First-principles data

gaseous GaCl2(OH); PBE0-D3(BJ); dipole moment 1.38 D; E(HOMO) -9.44 eV; theoretical ε_LUMO − ε_HOMO 7.65 eV; vibrational zero-point energy 43.0 kJ mol⁻¹; S°(298 K) 334 J/(mol K); harmonic IR peak position of the most intense band 730 cm^-1
gaseous SnCl2I2, name: dichlorodiiodotin; CCSD(T)//ωB97X-D3(BJ) (remark: not checked against measurements; probably a little low, as the bonds to iodine come out too short); electron affinity (vertical) 1.51 eV; vertical electron detachment energy of the anion 3.29 eV
OH-terminated α-cristobalite SiO₂(101) bearing 4.9 single Si–OH groups per square nanometer, F atom (bonded to Nb; accepting an H bond from O; one of 4 alike) of intact adsorbed NbF5, coverage 0.61 per nm²; HSE06 ΔSCF on r²SCAN+rVV10 geometries (remark: its lab check passed, but had no case like this); binding energy Eb of the fluorine 1s level with respect to the vacuum level of the surface without adsorbates (calibrated to one measured line) 691.49 eV
single Cu adatom on Ru(0001) with Zn in a quarter of its top layer; PBEsol (remark: the added element's arrangement is assumed); adatom–Ru bond length (shortest) at the most stable site 2.51 Å; elevation above the unadsorbed surface's outermost atom at the energetically lowest site 1.72 Å; Bader charge at the preferred adsorption site 0.04 e; unsigned Hirshfeld spin moment of the adatom in its ground-state adsorption site 0.00 Bohr magnetons
interstitial H in amorphous In-Ga oxide (In:Ga = 2:1), 180-atom sample no. 8, Fermi level at the conduction band minimum, against ½H2; r2SCAN (remark: a learned potential made the glass; not checked against measurements; the trap may ionise in a larger cell; includes a lasting rearrangement of the glass); formation energy of a hydroxyl with two nearby trapped electrons at the most stable site in charge state -1 0.61 eV
CH₃CH(CH₃)NCCH₃ on Al/Ni-terminated NiAl(110); optB88-vdW//rev-vdW-DF2 (remark: the same calculation in rev-vdW-DF2 missed its lab check); energy of formation from CH₄(g), NH₃(g) and H₂(g) 3.55 eV
(Al, F) co-doped rutile TiO₂ with 1 Al replacing Ti and 1 F replacing O in 8 formula units, lowest arrangement found, (001) film at +2% biaxial strain, space group Cm; LDA (remark: not checked against measurements); strain energy E_strain relative to the zero-stress cell 25.8 meV per formula unit; ½(σ11 + σ22) in the film plane (positive when tensile) 6.5 GPa
AlCl₃ adsorbed on Co(0001) precovered with 1 ML H in fcc hollows, coverage 1.19 per nm², intact; rev-vdW-DF2 (remark: not checked against measurements; counts from the monomer, though the vapour can be largely dimers); adsorption energy E_ads (negative = exothermic) -0.50 eV